First-principles data

| formula | symmetry | system | functional | remark | result | lab value |
|---|---|---|---|---|---|---|
| RhCo intermetallic | P3m1 | P3m1 order with 12% unlike pairs | DFT (PBEsol) | - | net magnetic moment μ 0.88 μB/atom | - |
| Cu4ICl3 | P-43m | -1% biaxial strain in the (111) plane | optB88-vdW | - | electron band mass 0.20 mₑ | - |
| KTiSe2 (potassium titanium selenide) | R3m | - | WC | - | net magnetic moment μ 0.22 μB/atom | - |
| BaSrZr2O6 | Amm2 | -0.5% biaxial strain in the (001) plane | rigid-ion Morse (force field) | doubtful | E(ε) − E(0) 0.786 meV atom⁻¹; average in-plane stress (tensile positive) -1.740 GPa | - |
| SnPbGe2 (tin lead germanide) | P-4m2 | -1% biaxial strain in the (110) plane | optB86b-vdW | - | E(ε) − E(0) 1.129 meV atom⁻¹; average in-plane stress (tensile positive) -0.606 GPa | - |
| In3Ga3N4As2 | P3m1 | - | PET-OMAD-S (machine-learned potential) | without LO-TO splitting | highest phonon wavenumber at q = 0 (without LO–TO splitting) 584 cm^-1 | - |
| CsLuS2O8 | C2/m | +1.5% biaxial strain in the (100) plane | MACE-MPA-0+D3(BJ) (machine-learned potential) | - | cell volume per atom 18.5 Å³/atom | - |
| Pt2GeSi | Pmc21 | - | MACE-MPA-0 (machine-learned potential) | - | cell volume per atom 16.0 Å³/atom | - |
| Mg3ZnO4 (magnesium zinc oxide) | Imm2 | -2% uniaxial strain along [100] | MACE-MPA-0 (machine-learned potential) | - | E(ε) − E(0) 1.236 meV atom⁻¹; stress along the uniaxial loading direction (positive for tension) -1.796 GPa | - |
| Zn6Te5Se | P31m | - | DFT (r2SCAN) | - | cell volume per atom 27.6 Å³/atom | - |
| HfZr2TaO8 (hafnium zirconium tantalum oxide) | P-4m2 | -3% biaxial strain in the (100) plane | PET-OMAD-S (machine-learned potential) | - | cell volume per atom 10.4 Å³/atom | - |
| In3PAs2 | I-4m2 | - | DFT (PBE) | doubtful | G_VRH 24.75 GPa; isotropic Young's modulus in the Voigt–Reuss–Hill (VRH) scheme 64.03 GPa; stiffness matrix element C11 89.65 GPa; stiffness matrix element C12 25.47 GPa; stiffness matrix element C13 40.46 GPa; stiffness matrix element C33 73.55 GPa | - |
| Sb4Se3Te3 | P-1 | +1% biaxial strain in the (001) plane | PET-OMat-S+D3(BJ) (machine-learned potential) | - | cell volume per atom 29.2 Å³/atom | - |
| spinel Mg2VO4 | - | +3.6% shear strain between [001] and [110] | DFT-LDA | - | maximum atom-resolved spin moment 0.919 Bohr magnetons; E(ε) − E(0) 3.629 meV atom⁻¹; shear stress component 3.308 GPa | - |
| NiAs-type molybdenum mononitride | - | - | DFT-LDA | - | density of states within about 0.2 eV of the Fermi energy 0.482 states/eV per atom; ⟨v_F⟩ 6.779 10⁵ m/s | - |
| L12 MnNi3 | - | - | DFT (PBEsol) | - | net magnetic moment μ 1.13 μB/atom | saturation moment per atom = 1.015 μB (ordered, annealed 3 weeks at 470 C, extrapolated to infinite field and 0 K, specific magnetization) |
| Pb2SnNb3O9 | P-3m1 | +2% uniaxial strain along [11-20], other dimensions held | PET-OMAD-S (machine-learned potential) | - | E(ε) − E(0) 4.030 meV atom⁻¹; stress along the uniaxial loading direction (positive for tension) 4.845 GPa | - |
| Pb3ZrTi2O9 (lead zirconium titanium oxide) | Cmm2 | - | PBE+rVV10L | - | hole effective mass (harmonic mean over directions) 0.579 mₑ | - |
| Al4TeSe2S | P3m1 | +2.25% shear strain between [1-100] and [0001] | PBE+D3(BJ) | - | E(ε) − E(0) 0.393 meV atom⁻¹; shear stress component 0.215 GPa | - |
| HfNi6Ge3Si3 | P-6m2 | -2.25% biaxial strain in the (0001) plane | DFT (PBEsol) | - | density of states within about 0.4 eV of the Fermi energy 0.577 states/eV per atom; E(ε) − E(0) 15.17 meV atom⁻¹; average in-plane stress (tensile positive) -8.490 GPa | - |
| RuPd2NiSi4 | Pm | - | DFT (PBEsol) | - | cell volume per atom 13.5 Å³/atom | - |
| LiMnO2 (lithium manganese(III) oxide) | Fddd | -1.5% biaxial strain in the (001) plane | DFT (PBEsol) | - | longest O bond length in the first coordination shell 2.346 angstrom; relative change in the (001) interplanar spacing 2.077 % | - |
| SmYO2F2 | R3m | - | DFT (r2SCAN) | - | net magnetic moment μ 0.83 μB/atom | - |
| Chevrel-phase LiMo6Se8 | - | -3% biaxial strain in the (0001) plane | GFN1-xTB (tight binding) | - | density of states within about 0.4 eV of the Fermi energy 0.700 states/eV per atom; E(ε) − E(0) 8.579 meV atom⁻¹; average in-plane stress (tensile positive) -2.716 GPa | - |